compound; symmetry; case; functional; remark; result
KVSe2; P63/mmc; -; MACE-MPA-0 (machine-learned potential); -; ΔEf -0.82 eV atom⁻¹
LiCdBN₂; I4̄m2; -; PBEsol; -; CBM effective mass 0.47 m0
Sr₂ZrPd₃Sb₄; P4̄m2; -; PBEsol; -; density of states within about 0.2 eV of the Fermi energy 0.409 states/eV per atom
MgSn2HgSe4; P2/m; -; r2SCAN; -; "lattice constant a 7.096 Å; lattice parameter b 4.098 Å; c lattice constant 7.273 Å; mass density 6.523 g/cc; mean nearest-neighbour (NN) spacing 2.855 Å"
NbCr4Mo2; R-3m; -; MACE-MPA-0 (machine-learned potential); -; average volume per atom 14.0 A^3/atom
Fe₄GaAl₅; P4/mmm; non-spin-polarized; PBEsol; -; "density of states within about 0.4 eV of the Fermi energy 0.927 states/eV per atom; ΔE relative to the FM-initialized calculation 18.94 meV per Fe atom"
Zr₂TiS₂Se₄; P3m1; biaxially strained by +2% in the (0001) plane, cell otherwise fixed; HSE06+D3(BJ); -; calculated Eg (direct) 0.950 eV
WSSe; Pm; [001] axis strained uniaxially by +0.75%; GFN1-xTB (tight binding); doubtful: it relaxed to a cell whose proportions differ from the given one's by over 8%; average volume per atom 18.0 A^3/atom